DFT results

| compound | symmetry | case | method | remark | result | experiment |
|---|---|---|---|---|---|---|
| Cd3SSeTe | P63mc | point defect Br_S, 1 in every 6 substituted | r2SCAN+rVV10 | - | calculated gap between filled and empty levels 0.000 eV | - |
| chalcopyrite silver gallium diselenide | - | point defect Pd_Ag, 1 in every 10 substituted | LMBJ | - | calculated widest gap near the Fermi level 0.943 eV; calculated gap between filled and empty levels 0.943 eV | undoped AgGaSe2 (I-42d): band gap = 1.83 eV (direct) |
| ilmenite-type ZnSnO3 | R-3 | (10-11) surface, 4.4 Å film | SevenNet-l3i5 (machine-learned potential) | - | surface energy 1.37 J/m² | - |
| ZrCuAl2 | P4/mmm | neutral point defect Zr_Cu, 32-atom host supercell | r²SCAN | - | mean outward shift of the defect site's first shell of neighbours 0.112 Å; largest shift of a host atom 0.515 Å | - |
| YFe6Ga6 | Immm | neutral Fe vacancy (site 1 of 2), 26-atom cell, from the pure elements | HSE06 | doubtful: it includes the strain energy of another functional's geometry | formation energy 1.51 eV | - |
| Rb2CuVS4 | Fddd | - | r2SCAN+rVV10 | - | calculated widest gap near the Fermi level 1.446 eV; calculated gap between filled and empty levels 1.446 eV | - |
| TiVCrMn | P4mm | - | r²SCAN | - | lattice constant a 2.917 Å; lattice constant c 5.925 Å | - |
| Ti2Co2NiSi4(11-20) slab | P-3m1 | 5.7-Å-thick slab | HSE06 | - | calculated band gap 0.00 eV | - |
| Pb3S2I2 | - | (110) film, thickness: approx. 12 Å, indexing: ordered cell, substitution: Sr for outermost Pb | HSEsol | - | ionization energy 6.14 eV | - |
| Ga4P2AsSb | P2221 | point defect Sn_As, 1 in every 4 substituted | r2SCAN+D3(BJ) | - | substitution energy 1.92 eV | - |
| NaO3Cl(110) slab | P213 | 9.3-Å-thick slab | PBEsol | - | electron affinity 1.49 eV | - |
| ScZr4In5 | P4/mmm | neutral point defect C_i, vs. pure elements, 40 atoms/cell | PBEsol | doubtful | formation energy 0.17 eV | - |